At the one-shot HSE06 on r2SCAN+rVV10 orbitals and geometries level, a free-standing (101) film of 12 cation layers cut from polar orthorhombic (Pca21) ZrO2 (polar axis c, with 1 × (F⁻ added on the positive face and O replaced by F on the negative face) per 37 Å² cell) (remark: not checked against measurements) shows a surface energy (mean of both faces, relative to the crystal and free HF and H2O at 0 K) of 0.93 J/m2, an E_rel w.r.t. bulk monoclinic P21/c, HF(g) and H2O(g) at 0 K of 241.0 meV per cation and a ΔE_bulk of the parent phase relative to the m-phase (P21/c) of 62.4 meV per cation.
At the HSE06 on r2SCAN+rVV10 geometries level, a free-standing (110) film of 6 cation layers cut from tetragonal (P42/nmc) HfO2 (indexed on a 3.6 × 3.6 × 5.2 Å cell, with 2 × (O replaced by 2 F) on each face per 26 Å² cell) (remark: not checked against measurements; it may have no barrier to the lower form; only metastable) shows a surface energy (mean of both faces, relative to the crystal and free HF and H2O at 0 K) of -1.41 J/m2, an E_rel w.r.t. bulk monoclinic P21/c, HF(g) and H2O(g) at 0 K of -226.4 meV per cation and an absolute electrostatic potential energy difference between the vacuum regions on either side of the slab of 0.00 eV.